Calculated properties

Compound  Case  Functional  Remark  log10(k_∞/cm³ molecule⁻¹ s⁻¹) at 100 °C  log10(k_∞/cm³ molecule⁻¹ s⁻¹) at 200 °C  log10(k_∞/cm³ molecule⁻¹ s⁻¹) at 300 °C  log10(k_∞/cm³ molecule⁻¹ s⁻¹) at 400 °C
the gas-phase reaction Hf(MeCp)2(CH3)2 + cyclo[OSiH2OSiH2OSiH2] → Hf(OSiH2OSiH2OSiH2(cyclo[C(CH3)CHCHCHCH]))(MeCp)(CH3)2  second reactant: a molecular model of a siloxane ring of three Si; surface modeled: silica  transition-state theory with Eckart tunneling on PBE0-D3(BJ)//ωB97X-D3(BJ)  not checked against measurements; another of the model's groups binds in the highest saddle, which may lie too low  -41.6  -36.2  -32.7  -30.1
formation of Pt(SiH2Cl)(CH3)2Cl(CO)2 from Pt(CH3)2(CO)2 and SiH2Cl2 by gas-phase oxidative addition  -  transition-state theory with Eckart tunneling on PBE0-D3(BJ)//ωB97X-D3(BJ)  the same calculation in ωB97M-V missed its lab check on rates; part of the path wasn't followed, so the barrier may be higher; may be far slower at low pressure  -37.2  -32.6  -29.5  -27.4
the gas-phase ligand exchange RuOF4 + BCl3 → RuOClF3 + BCl2F  -  transition-state theory with Eckart tunneling on r²SCAN-D4//ωB97X-D3(BJ)  not checked against measurements; part of the path wasn't followed, so the barrier may be higher  -17.6  -16.9  -16.4  -16.1
the gas-phase protolysis GeH(OH)3 + H2O → Ge(OH)4 + H2  -  transition-state theory with Eckart tunneling on ωB97M-V//ωB97X-D3(BJ)  this method missed its lab check on rates  -35.2  -30.9  -28.0  -26.0
protonolysis reaction ReF6(g) + N2H4(g) → Re(NH2NH)F5(g) + HF(g)  -  transition-state theory with Eckart tunneling on ωB97M-V//ωB97X-D3(BJ)  this method missed its lab check on rates; strong spin-orbit coupling is left out  -17.3  -16.9  -16.6  -16.3
gas-phase silylation Hf(N(CH3)2)3Cp + SiH4 → Hf(N(CH3)2)2(SiH3)Cp + HN(CH3)2  -  transition-state theory with Eckart tunneling on r²SCAN-D4//ωB97X-D3(BJ)  not checked against measurements  -30.3  -26.8  -24.5  -22.8